Simulation summary

YRh2Sn in I4/mmm; r²SCAN; calculated band gap including spin-orbit coupling 0.00 eV
ScTa2Ru2 in Cmcm; r²SCAN; calculated band gap including spin-orbit coupling 0.00 eV
Ca4Ag2Au in R-3m; r²SCAN; calculated band gap including spin-orbit coupling 0.00 eV
La3PtIn11 in P4/mmm; r²SCAN; calculated band gap including spin-orbit coupling 0.00 eV
Ni2Ir in Cmcm; r²SCAN; calculated band gap including spin-orbit coupling 0.00 eV
FeIr in Cm; r²SCAN; calculated band gap including spin-orbit coupling 0.00 eV
Y2Hf3Zn2 in R3m; r²SCAN; calculated band gap including spin-orbit coupling 0.00 eV
CrCm6Ge2S14 in P1; r²SCAN; calculated band gap including spin-orbit coupling 0.61 eV
YAuZn2 in Cmcm; r²SCAN; calculated band gap including spin-orbit coupling 0.00 eV
Rb2K6Hg3O in C2/m; r²SCAN; calculated band gap including spin-orbit coupling 0.00 eV
Ca2RhSnGe in C2/m; r²SCAN; calculated band gap including spin-orbit coupling 0.00 eV
Y5GaBi2 in Pbam; r2SCAN+rVV10; calculated band gap including spin-orbit coupling 0.00 eV
VMoIrSi in F-43m; r²SCAN; calculated band gap including spin-orbit coupling 0.00 eV
Ni3Pt3Ga2 in Pmmm; r²SCAN; calculated band gap including spin-orbit coupling 0.00 eV
RbAu3Ga2 in Pnma; r²SCAN; calculated band gap including spin-orbit coupling 0.00 eV
La2Au3Ga2 in Cmcm; r²SCAN; calculated band gap including spin-orbit coupling 0.00 eV